Formula, Space group, System, Functional, Remark, Result
tetragonal Cs3AgAuCl2Br3, "I4mm, tetragonal", -, DFT (r2SCAN), doubtful: the cell and its end members may not have kept one structure, ΔE_mix vs. I4/mmm Cs3Ag2Cl2Br3 and I4/mmm Cs3Au2Cl2Br3 0.766 meV per atom
monoclinic Ag2Ga2S3Te, "C2, monoclinic", biaxially strained by +1.5% in the (001) plane, DFT (r2SCAN), without LO-TO splitting, top zone-centre optical mode 333 cm-1